{"formula": "gas-phase dissociative ionization e⁻ + SiHMe3 → SiMe3 + H⁺ + 2 e⁻", "xc": "ωB97M-V//ωB97X-D3(BJ)", "remark": "not checked against measurements", "0 K thermochemical threshold energy [eV]": 17.50}
{"formula": "gas-phase dissociative electron attachment e⁻ + EtCHO → CH2CHO⁻ + CH3", "case": "parent molecule: propanal", "xc": "CCSD(T)//ωB97X-D3(BJ)", "remark": "not checked against measurements", "0 K thermochemical threshold energy [eV]": 1.73}
{"formula": "gas-phase dissociative electron attachment e⁻ + NiPr → iPr⁻ + N", "case": "parent molecule: isopropylnitrene", "xc": "ωB97M-V//ωB97X-D3(BJ)", "remark": "not checked against measurements", "0 K thermochemical threshold energy [eV]": 3.43}
{"formula": "gas-phase dissociative electron attachment e⁻ + ZnEt2(thf) → ZnEt(thf) + C2H5⁻", "case": "thf: tetrahydrofuran", "xc": "PBE0-D3(BJ)//ωB97X-D3(BJ)", "remark": "not checked against measurements", "0 K thermochemical threshold energy [eV]": 3.15}
{"formula": "gas-phase dissociative electron attachment e⁻ + Al(OiPr) → Al⁻ + OiPr", "xc": "r²SCAN-D4//ωB97X-D3(BJ)", "remark": "not checked against measurements", "0 K thermochemical threshold energy [eV]": 4.29}
{"formula": "gas-phase ion-pair formation e⁻ + ZrMeCl3 → ZrCl3⁺ + CH3⁻ + e⁻", "xc": "ωB97M-V//ωB97X-D3(BJ)", "remark": "not checked against measurements", "0 K thermochemical threshold energy [eV]": 10.83}
{"formula": "dissociative electron ionisation of isolated CrO(OH) (products: CrO, OH⁺, 2 e⁻)", "xc": "B2GP-PLYP-D3(BJ)//ωB97X-D3(BJ)", "remark": "not checked against measurements; spin-contaminated", "0 K thermochemical threshold energy [eV]": 17.94}
{"formula": "the gas-phase dissociative ionization e⁻ + CF3SO3H → CF2SO2OH + F⁺ + 2 e⁻", "case": "parent molecule: trifluoromethanesulfonic acid", "xc": "PBE0-D3(BJ)//ωB97X-D3(BJ)", "remark": "not checked against measurements", "0 K thermochemical threshold energy [eV]": 22.50}
{"formula": "the gas-phase dissociative ionization e⁻ + SH(OMe) → S(OMe) + H⁺ + 2 e⁻", "xc": "PBE0-D3(BJ)//ωB97X-D3(BJ)", "remark": "not checked against measurements", "0 K thermochemical threshold energy [eV]": 16.78}
{"formula": "the gas-phase dissociative ionization e⁻ + TaF3(OH) → TaF3 + OH⁺ + 2 e⁻", "xc": "ωB97M-V//ωB97X-D3(BJ)", "remark": "not checked against measurements", "0 K thermochemical threshold energy [eV]": 17.63}
{"formula": "the gas-phase dissociative ionization e⁻ + ClF4 → ClF3⁺ + F + 2 e⁻", "xc": "ωB97M-V//ωB97X-D3(BJ)", "remark": "not checked against measurements", "0 K thermochemical threshold energy [eV]": 12.90}
{"formula": "reaction TaHCl₄(g) + e⁻ → TaCl₄⁺(g) + H⁻(g) + e⁻", "xc": "B2GP-PLYP-D3(BJ)//ωB97X-D3(BJ)", "remark": "not checked against measurements", "0 K thermochemical threshold energy [eV]": 8.96}
{"formula": "the gas-phase ion-pair formation e⁻ + HfMe(NMe2)2 → Hf(NMe2)2⁺ + CH3⁻ + e⁻", "xc": "B2GP-PLYP-D3(BJ)//ωB97X-D3(BJ)", "remark": "not checked against measurements", "0 K thermochemical threshold energy [eV]": 8.68}
{"formula": "the gas-phase dissociative ionization e⁻ + InCl(NEtMe) → In(NEtMe)⁺ + Cl + 2 e⁻", "xc": "r²SCAN-D4//ωB97X-D3(BJ)", "remark": "not checked against measurements", "0 K thermochemical threshold energy [eV]": 9.36}
{"formula": "the gas-phase ion-pair formation e⁻ + ZnMe(CH2Ph) → ZnMe⁻ + CH2Ph⁺ + e⁻", "xc": "PBE0-D3(BJ)//ωB97X-D3(BJ)", "remark": "not checked against measurements", "0 K thermochemical threshold energy [eV]": 9.02}
{"formula": "Co(NO)(OH₂)⁺ + CO + 2e⁻ channel in electron ionization of gas-phase Co(CO)(NO)(OH₂)", "xc": "CCSD(T)//ωB97X-D3(BJ)", "remark": "not checked against measurements; some of this molecule's thresholds have a large triples correction; a ground state's spin is unsure", "0 K thermochemical threshold energy [eV]": 7.79}
{"formula": "process InCl₂(OCH₂CF₃)(g) + e⁻ → InCl₂(g) + OCH₂CF₃⁺(g, rearranged) + 2e⁻", "xc": "B2GP-PLYP-D3(BJ)//ωB97X-D3(BJ)", "remark": "not checked against measurements", "0 K thermochemical threshold energy [eV]": 10.95}
{"formula": "electron-impact ion-pair formation from gas-phase PtBr(CO) producing PtBr⁻ and CO⁺", "xc": "CCSD(T)//ωB97X-D3(BJ)", "remark": "not checked against measurements; includes a large, rough spin-orbit shift", "0 K thermochemical threshold energy [eV]": 14.09}
{"formula": "gas-phase ion-pair formation e⁻ + CuCl(SMe2) → Cu(SMe2)⁺ + Cl⁻ + e⁻", "xc": "B2GP-PLYP-D3(BJ)//ωB97X-D3(BJ)", "remark": "not checked against measurements", "0 K thermochemical threshold energy [eV]": 7.08}
{"formula": "reaction NiHF(g) + e⁻ → NiH⁺(g) + F⁻(g) + e⁻", "xc": "CCSD(T)//ωB97X-D3(BJ)", "remark": "not checked against measurements", "0 K thermochemical threshold energy [eV]": 9.63}
{"formula": "the gas-phase ion-pair formation e⁻ + RuH2F2 → RuHF2⁺ + H⁻ + e⁻", "xc": "B2GP-PLYP-D3(BJ)//ωB97X-D3(BJ)", "remark": "not checked against measurements", "0 K thermochemical threshold energy [eV]": 12.41}
{"formula": "gas-phase dissociative ionization e⁻ + SiH2(OSiMe3) → SiH(OSiMe3) + H⁺ + 2 e⁻", "xc": "CCSD(T)//ωB97X-D3(BJ)", "remark": "not checked against measurements", "0 K thermochemical threshold energy [eV]": 16.01}
{"formula": "gas-phase dissociative ionization e⁻ + Ru(allyl)(CO) → Ru(allyl)⁺ + CO + 2 e⁻", "xc": "CCSD(T)//ωB97X-D3(BJ)", "remark": "not checked against measurements; some of this molecule's thresholds have a large triples correction", "0 K thermochemical threshold energy [eV]": 8.71}
{"formula": "reaction H₂NCH₂CH₂NH₂(g) + e⁻ → CH₂NH₂⁺(g) + CH₂NH₂(g) + 2e⁻", "case": "parent molecule: ethylenediamine", "xc": "B2GP-PLYP-D3(BJ)//ωB97X-D3(BJ)", "remark": "this method's mean absolute error is over its lab check's limit", "0 K thermochemical threshold energy [eV]": 9.32}